{"formula": "Mg6As3P", "sg": "R-3m", "xc": "PBEsol", "remark": "doubtful: the cell and its end members may not have kept one structure", "energy of mixing from Mg3P2 and Mg3As2 in the Pn-3m structure [meV/atom]": 0.845}